Formula	Symmetry	Case	Theory	Remark	Result
fluorinated monoclinic ZrO2(001), with 7.5 bridging F per nm², after replacing 3.7 O per nm² by 2 F each	-	periodic surface cell, 1.07 nm² in area	HSE06//r2SCAN+rVV10	-	valence band edge of the top half of the slab, referenced to the vacuum level -10.54 eV; LUMO energy of the top half of the slab with respect to the vacuum level -4.84 eV
Mo	Im-3m	cleavage through a sheet of Ru on Mo sites in the (100) plane, 2.52 Ru per nm² or 1 per 4 primitive cells of the plane, neutral cell, cut between atomic planes 1.58 Å apart	PBEsol on rescaled r2SCAN geometries	the same calculation in r2SCAN missed its lab check; may be of another magnetic state	change in relaxed work of separation per Ru atom (bulk-to-surface segregation energy, negative if embrittling) -1.20 eV; relative change in relaxed cleavage energy compared with the pristine crystal -6.9 %
amorphous In-Zn oxide (In:Zn = 1:3)	-	Zn atom (bonded to 4 O at 1.95 to 2.01 Å) (the lower in coupling of 2 such), defect-free, quenched sample 5	r²SCAN	such values missed their lab check; a learned potential made the glass	⁶⁷Zn NQCC (C_Q) 12.7 MHz; electric-field-gradient (EFG) asymmetry η 0.89
antipolar Pbca-HfO2 with 6.25% of the host cations replaced by yttrium and 6.25% by tantalum	-	epitaxially strained to the (001) plane of the polar phase at +2% biaxial strain, in its own lowest-energy orientation, single Hf28Y2Ta2O64 SQS	r2SCAN+rVV10	not checked against measurements	relative energy with respect to the ferroelectric Pca2_1 film -24.4 meV per formula unit
a bilayer of H-MoSTe (S-Mo-Te from the bottom) in AbA BaB stacking	-	sites lettered from the bottom, anions in capitals	optB86b-vdW	not checked against measurements; rough, as the gap is nearly or fully closed	vacuum-aligned VBM (upper-side vacuum) -3.486 eV; CB edge position vs. top vacuum level -3.479 eV
monoclinic HfO2	-	Y(Hf)–Sn(Hf) pair, charge 0, spin 1/2, about C1 symmetry, nucleus: Sn with 6 O at 2.00 to 2.13 Å, part of the defect, 2.71 Å from the atom with the most spin	HSE06	-	integrated spin magnetization in the atom's Voronoi volume -0.007 electrons; s-projected spin magnetization within the atom's PAW sphere -0.003 electrons; integrated p spin density inside the atomic PAW sphere -0.005 electrons; Nd↑ − Nd↓ in the atom's PAW sphere -0.002 electrons
4H-SiC	P63mc	vanadium (V, which isn't a vacancy) on Si's site next to interstitial H, 4H polytype, charge 0, spin 1, on the quasi-cubic site of Si, about Cs symmetry, nucleus: H with 1 C at 1.11 Å and 1 V at 1.74 Å, part of the defect, 1.74 Å from the atom with the most spin	PBEsol on HSE06 geometries	-	isotropic component of the ¹H hyperfine tensor -1.45 MHz; ¹H dipolar hyperfine coupling T (A∥ = a_iso + 2T) 13.3 MHz; integrated spin magnetization in the atom's Voronoi volume 0.097 electrons
Si2W	I4/mmm	dissolved Rh, chemical potentials bounded by the elemental phases or spontaneous vacancy formation, competing compounds not considered	PBEsol on r2SCAN geometries	not checked against measurements; may not be converged with the cell's size; this route is in doubt	Q_int (equilibrium, W-rich, from the most stable site) 6.49 eV; Q_int (equilibrium, Si-rich, from the most stable site) 7.83 eV
α-Al2O3	R-3c	Cr(Al) center, charge +2, spin 1/2, about C1 symmetry, nucleus: O with 1 Cr at 1.82 Å and 3 Al at 1.92 to 2.07 Å, 1.82 Å from the atom with the most spin	DD-PBE0 on HSE06 geometries	the sign means little, as η is near 1	CQ(¹⁷O) 4.09 MHz
structurally distorted (100)-oriented cubic TaN with a bare surface	-	As atom (bonded to 3 H, and to Ta of the surface) of intact adsorbed AsH3, adsorbed at an areal density of 0.65/nm²	RPBE ΔSCF on r2SCAN+rVV10 geometries	not checked against measurements; the thin slab distorts; the surface is metastable, as it has a lower form; the slab is probably too thin, so it may be 0.4 eV off; at best metastable, as a reacted form is lower	shift in As 3d5/2 core ionisation energy (binding energy plus adsorbate-free surface work function) relative to arsenic attached to 3 H in AsH3 gas -2.15 eV
amorphous In-Ga-Zn-O (In:Ga:Zn = 4:1:1)	-	In atom (neighbours O at 2.03, 2.08, 2.09 and 2.10 Å; nearest metal In at 3.13 Å; 2.41 Å from the defect) at an O vacancy (charge +2; the missing O was bonded to 4 In; nearest metals In at 2.2 Å, In at 2.4 Å, In at 2.5 Å, In at 2.7 Å and In at 3.6 Å)	HSE06 ΔSCF on r2SCAN geometries	not checked against measurements; a learned potential made the glass; without the cell's charged background, about 0.2 eV higher per unit of positive charge	In 3d XPS binding energy shift vs. the mean over In atoms in the defect-free film 0.84 eV
centrosymmetric orthorhombic (Pbcn) HfO2 with Al dopants on 6.25% and Ta dopants on 6.25% of the metal sites	-	epitaxially strained to the (001) plane of the polar phase at -2% biaxial strain, in its own lowest-energy orientation, single Hf28Al2Ta2O64 SQS	HSE06 on r2SCAN+rVV10 geometries	not checked against measurements	computed bandgap energy (counting any defect levels) 5.77 eV
ZrO2:Nd (Pca2₁, 6.25% cation-site substitution, 1.56% of O sites vacant for charge balance)	-	film orientation (001), biaxial strain -2%, one Zr30Nd2O63 SQS, switching path: uniform, via tetragonal	HSE06 on r2SCAN+rVV10 geometries	4f levels left out	computed bandgap energy (at the transition state) 4.96 eV
indium gallium oxide (amorphous, 1 In per 2 Ga)	-	Ga atom (bonded to 5 O; 3.39 Å from the defect) at an O vacancy holding one H (charge -1; as H on metal; the missing O was bonded to 1 In and 3 Ga; nearest metals Ga at 1.4 Å, Ga at 2.0 Å, Ga at 2.3 Å, In at 3.1 Å and Ga at 3.3 Å)	r²SCAN	not checked against measurements; a learned potential made the glass; metals trap two of the electrons, and in HSE06 such forms are almost never as stable as charge +1; without the cell's charged background, about 0.2 eV higher per unit of positive charge; with the core hole its sign may differ	initial-state chemical shift of the Ga 1s binding energy from its mean in the defect-free film -0.57 eV; ΔEB(Ga 1s, initial state) with respect to the same site in the defect-free cell -0.37 eV
sublimation In2(C4H11OSi)2(CH2SiMe3)4(s) → In2(C4H11OSi)2(CH2SiMe3)4(g) (C4H11OSi has SMILES C[Si](C)(C)C[O-], CH2SiMe3 has SMILES C[Si](C)(C)[CH2-])	-	hypothetical P-1 molecular crystal with 2 formula units in the primitive cell, packing taken from the Ga analog	rev-vdW-DF2	this method missed its lab check on differences between like compounds; this functional's sublimation energies depend on the pseudopotentials	electronic sublimation energy (no vibrational corrections) 170.9 kJ/mol; enthalpy change on sublimation at 298 K 167.3 kJ/mol; energy cost of breaking up the lattice into free molecules without geometry relaxation 183.8 kJ/mol; molecular relaxation energy (gas-phase minimum minus isolated molecule at its crystal geometry) -12.9 kJ/mol
Ge	-	O(i)–C(Ge) pair, at the measured lattice, charge 0, Cs symmetry, local vibrational mode: the 5th highest of 5	r²SCAN	-	mode kinetic energy fraction on the defect O 0.49; mode KE fraction on one Ge (1.76 Å from defect O) 0.24; mode KE fraction on one Ge (1.79 Å from defect O) 0.23; angle of the mode eigenvector to a ⟨111⟩ axis at the defect's oxygen atom 20 deg